* Hg3BeSe4 (P-43m), (210) surface: r²SCAN+rVV10 surface energy 0.36 J/m²
* YPdGe(031) (Imm2): r2SCAN surface energy 1.18 J/m²
* Ca₄CoO₆(011̄2) (R3̄c): r²SCAN+rVV10 surface energy 1.43 J/m²
* Y(SeH)2Br (P21/m), (100) surface: r2SCAN surface energy 0.05 J/m²
* Ca₂Ga₃(331) (Fdd2): r2SCAN surface energy 0.83 J/m²
* NbBe₄(211) (I4/mmm): r2SCAN surface energy 3.05 J/m²
* Cu₈Ag(301) (I4/mmm): r2SCAN surface energy 1.43 J/m²
* Li₄OI₂(001) (I4/mmm): r²SCAN+rVV10 surface energy 0.14 J/m²
* Sr₂InRuO₆(001) (C2/m): r2SCAN surface energy 1.53 J/m²
* TlAgTe(211) (Pnma): r²SCAN+rVV10 surface energy 0.45 J/m²
* double perovskite Sr₂InReO₆(011): r2SCAN surface energy 0.63 J/m²
* K₃InP₂(110) (Ibam): r2SCAN surface energy 0.35 J/m²
* Mn₂FeCoP₂(010) (Pmc2₁): r2SCAN surface energy 1.94 J/m²
* TiSnO₄(110) (Cmmm): r²SCAN+U surface energy 1.25 J/m²
* In₆Te₇(001) (P2₁/m): r²SCAN+rVV10 surface energy 0.28 J/m²
* SrCaMgTeO6 (Pc), (100) surface: r2SCAN surface energy 1.44 J/m²